With r²SCAN, we obtain for substitutional Ga on the Al site near the interface of Al$_{2}$O$_{3}$ on cation-terminated In$_{0.5}$Ga$_{0.5}$As(001) (6.0 Å into the amorphous Al2O3 from interface 2, the lower cation-terminated (001) face of In0.5Ga0.5As against Al2O3, at a site bonded to 5 O) (remark: one site in one model; shallow levels aren't counted) a stable charge state q for E$_{F}$ anywhere in the In$_{0.5}$Ga$_{0.5}$As band gap of 0.00 e.